According to MACE-MPA-0 (machine-learned potential), IrRu4Ni3 in P2/m has a lowest optical phonon at the zone centre (negative if imaginary) of 65.37 cm⁻¹. According to rVV10, C8H7BrO2 in P-1 (at 4 GPa) has a lowest optical phonon at the zone centre (negative if imaginary) of 61.26 cm⁻¹. According to SevenNet-l3i5+D3(BJ) (machine-learned potential), C4H12Br4FeP in F-43m ((001) biaxial strain, ε = +1%) has a lowest optical phonon at the zone centre (negative if imaginary) of 38.17 cm⁻¹. At the rVV10 level, PbH3F in Pnma shows a lowest optical phonon at the zone centre (negative if imaginary) of 21.35 cm⁻¹.